{"compound": "ordered Zn0.5Cd0.5S0.5Se0.5", "space_group": "Cm", "method": "M06-SX", "remark": "doubtful: it includes the strain energy of another functional's geometry", "energy of mixing from Cd2SSe and Zn2SSe in the Cm structure [meV/atom]": 10.56}